Simulation summary

Q: What does r2SCAN+rVV10 give for 1L-MoTe<sub>2</sub>/1L-MoTeSe?
A: The areal binding energy is 17.4 meV/Å², the d<sub>int</sub> is 3.68 Å and the interfacial dipole step ΔV is -0.108 eV.

Q: What does HSE06 + SOC give for ZnO/Cd0.25Zn0.75O on ZnO(10−10)?
A: The conduction band lineup (second layer measured from the first layer) is -0.520 eV, the calculated E<sub>g</sub>(first layer) is 2.47 eV and the calculated E<sub>g</sub>(second layer) is 1.92 eV.

Q: What does r²SCAN give for Rh in Ni at 700 K?
A: The ΔG<sub>seg</sub> at grain boundaries is -0.234 eV, the most negative segregation energy is -0.447 eV and the solute misfit volume is 4.21 Å^3.

Q: What does r2SCAN+rVV10 with HSE06 band edges give for Fd-3m ZnGa<sub>2</sub>O<sub>4</sub> (111) on Pn-3m Cu<sub>2</sub>O (111), lattice match 2?
A: The valence band lineup (film measured from the substrate) is -1.57 eV and the conduction band lineup (film measured from the substrate) is 0.901 eV.

Task: estimate the r2SCAN+rVV10 with HSE06 band edges result for Fd-3m Si(111) on Pnma SrIn2O4(001), fit 2.
Answer: valence band lineup (film measured from the substrate) 3.04 eV and conduction band lineup (film measured from the substrate) 0.669 eV

Q: What does r2SCAN+rVV10 give for a Fm-3m YSe (100)/P-3m1 Rb<sub>2</sub>PtC<sub>2</sub> (10-10) junction (remark: this method failed a lab check: work of separation)?
A: The work of separation is 0.228 J/m^2.

Task: estimate the r2SCAN+rVV10 with HSE06 band edges result for Pm-3m BaZrO<sub>3</sub> (100) on Pn-3m SiC<sub>2</sub>N<sub>4</sub> (100).
Answer: valence band lineup (film measured from the substrate) -1.03 eV and conduction band lineup (film measured from the substrate) -1.92 eV

Task: estimate the r2SCAN+rVV10 result for a C2/m HgCdO<sub>2</sub> (010)/P4<sub>2</sub>/mnm TiO<sub>2</sub> (110) junction, lattice match 2.
Answer: work of separation 0.993 J/m^2, shortest nearest-neighbor distance across the interface 1.86 Å and interface dipole barrier -1.60 eV

Q: What does r2SCAN+rVV10 give for P63/mmc Sr(0001) on Fm-3m BaF2(111) (remark: this method failed a lab check: work of separation)?
A: The work of separation is 0.655 J/m^2.

Q: What does r2SCAN+rVV10 give for a Pnma CaH<sub>2</sub> (011)/I-42d CuGaS<sub>2</sub> (101) junction?
A: The work of separation is 1.24 J/m^2, the shortest nearest-neighbor distance across the interface is 1.60 Å and the interface dipole barrier is -1.37 eV.

Task: estimate the r2SCAN+rVV10 result for a Fm-3m ZrN (100)/Fm-3m CoSi<sub>2</sub> (111) junction, lattice match 2.
Answer: work of separation 2.53 J/m^2, shortest nearest-neighbor distance across the interface 2.12 Å and Φ(film) − Φ(substrate) -3.08 eV

Task: estimate the r2SCAN+rVV10 with HSE06 band edges result for P4/nmm PrOI (001) on C2/m Ga<sub>2</sub>O<sub>3</sub> (100) (remark: 4f levels left out).
Answer: valence band lineup (film measured from the substrate) 0.996 eV and conduction band lineup (film measured from the substrate) 1.15 eV

Q: What does r2SCAN+rVV10 give for a R-3m GeSb<sub>2</sub>Te<sub>4</sub> (0001)/Pnma CuSbS<sub>2</sub> (100) junction?
A: The work of separation is 0.264 J/m^2, the shortest nearest-neighbor distance across the interface is 3.32 Å and the interface dipole barrier is -0.496 eV.

Task: estimate the r2SCAN+rVV10 result for a Pnma TiSi (001)/F-43m GaP (110) junction (remark: this method failed a lab check: work of separation).
Answer: work of separation 1.37 J/m^2

Experiment gives CuN3 (I41/a) a band gap of 4.17 eV.
Q: What does r2SCAN+rVV10 give for copper(I) azide (CuN<sub>3</sub>) in #141?
A: The calculated direct band gap is 1.08 eV.

Task: estimate the r2SCAN+rVV10 result for I4/mmm Mn3Ga(100) on P4/mmm MnGa(110).
Answer: work of separation 3.29 J/m^2, shortest nearest-neighbor distance across the interface 2.63 Å and Φ(film) − Φ(substrate) -0.0733 eV

Q: What does r2SCAN+rVV10 give for a P6<sub>3</sub>/mmc Ti (10-11)/I4/mcm AgAuF<sub>4</sub> (100) junction?
A: The shortest nearest-neighbor distance across the interface is 1.84 Å and the interface dipole barrier is -1.84 eV.

Q: What does r2SCAN+rVV10 give for an Im-3m Na (100)/Fm-3m ThSe (100) junction?
A: The work of separation is 0.472 J/m^2, the shortest nearest-neighbor distance across the interface is 3.30 Å and the Φ(film) − Φ(substrate) is -0.0193 eV.

Task: estimate the r2SCAN+rVV10 result for a P4<sub>2</sub>/mnm TaO<sub>2</sub> (100)/I4/mcm Ta<sub>2</sub>B (101) junction.
Answer: work of separation 2.63 J/m^2, shortest nearest-neighbor distance across the interface 1.96 Å and Φ(film) − Φ(substrate) 0.979 eV

Q: What does r2SCAN+rVV10 give for Re (0001) in contact with baddeleyite-type ZrO<sub>2</sub> (−111)?
A: The metal–substrate distance is 1.66 Å.

Q: What does r2SCAN+rVV10 with HSE06 band edges give for Fm-3m AgBr (100) on Fm-3m PbS (100), lattice match 2?
A: The valence band lineup (film measured from the substrate) is -0.745 eV and the conduction band lineup (film measured from the substrate) is 0.755 eV.

Q: What does r2SCAN+rVV10 with HSE06 band edges give for I4/mmm Cs<sub>2</sub>HgO<sub>2</sub> (101) on C2/c BiVO<sub>4</sub> (110)?
A: The valence band lineup (film measured from the substrate) is 0.979 eV and the conduction band lineup (film measured from the substrate) is 1.25 eV.

Q: What does r2SCAN+rVV10 with HSE06 band edges give for a Fm-3m TaN (100) contact to I-4 Cu<sub>2</sub>ZnGeTe<sub>4</sub> (001) (remark: this method failed a lab check: a barrier's change between two metals on one substrate)?
A: The n-type Schottky barrier is 0.0177 eV and the p-type Schottky barrier is 0.372 eV.

Task: estimate the r2SCAN+rVV10 result for a P4/mmm PdHg (101)/Cmcm CaAg (010) junction.
Answer: work of separation 1.79 J/m^2, shortest nearest-neighbor distance across the interface 2.65 Å and Φ(film) − Φ(substrate) 1.93 eV